Computed values

Q: What does r2SCAN meta-GGA give for TaHfCN in R3m?
A: The resistivity times mean free path, ρλ (in the basal plane) is 7.696 10⁻¹⁶ Ω m² and the resistivity times mean free path, ρλ (along c) is 14.44 10⁻¹⁶ Ω m².

Task: estimate the r2SCAN meta-GGA result for CoAuSn$_{2}$ in P$\bar{3}$m1.
Answer: resistivity times mean free path, ρλ (in the basal plane) 7.943 10⁻¹⁶ Ω m² and resistivity times mean free path, ρλ (along c) 25.62 10⁻¹⁶ Ω m²